First-principles data

With hybrid DFT (HSE06), we obtain for BiCuNCl (space group #160) a calculated minimum vertical band gap of 1.514 eV.
With GLLB-SC, we obtain for ordered Ga$_{0.75}$Al$_{0.25}$N (space group #38) (pressurized to 1.5 GPa) an effective mass of electrons of 0.22 m0.